Calculated properties

Calculations on Ag3Au3Sn2 [R3m, rhombohedral] (on the lattice of Ag3Cu3Sn2) with r²SCAN yield a mean distance to the nearest neighbour of 2.757 Å and a mean distance from the Au site to its first shell of neighbours of 2.922 Å. With GGA-PBEsol, we obtain for CaTeSe2 [P4mm] (on the lattice of BaTeSe2) a mean distance to the nearest neighbour of 2.837 Å and a mean distance from the Ca site to its 8 nearest neighbours of 3.454 Å. With r²SCAN, we obtain for fluorite-type PtSn2 [Fm-3m] (+1.5% biaxial strain in the (111) plane, other dimensions held) a mean distance to the nearest neighbour of 2.816 Å, a shortest distance from Pt to its first shell of neighbours of 2.816 Å and a longest distance from Pt to its first shell of neighbours of 2.842 Å. With GGA-PBEsol, we obtain for Al2Ge2Te7 [C2/m] (on the lattice of Ga2Ge2Te7) a mean distance to the nearest neighbour of 2.658 Å and a mean distance from the Al site to its 4 nearest neighbours of 2.665 Å. Calculations on Cd6S2Se3Te [Pm, monoclinic] (+1.6% uniaxial strain along [001], other dimensions held) with r²SCAN yield a mean distance to the nearest neighbour of 2.625 Å, a shortest distance from Te to its first shell of neighbours of 2.794 Å and a longest distance from Te to its first shell of neighbours of 2.824 Å. Calculations on Mo2VSe2Te4 [P3m1, trigonal] (+2% biaxial strain in the (0001) plane, other dimensions held) with r²SCAN+rVV10 yield a mean distance to the nearest neighbour of 2.670 Å, a shortest distance from Mo to its first shell of neighbours of 2.724 Å and a longest distance from Mo to its first shell of neighbours of 2.728 Å. With r²SCAN, we obtain for Sr2Au6Ge [Fm-3m, cubic] (on the lattice of Sr2Au6Sn) a mean distance to the nearest neighbour of 2.815 Å and a mean distance from the Ge site to its 6 nearest neighbours of 2.656 Å. Calculations on Ag2Au6GeSb [C2, monoclinic] (on the lattice of Ag2Au6InSb) with GGA-PBEsol yield a mean distance to the nearest neighbour of 2.878 Å and a mean distance from the Ge site to its 12 nearest neighbours of 2.931 Å.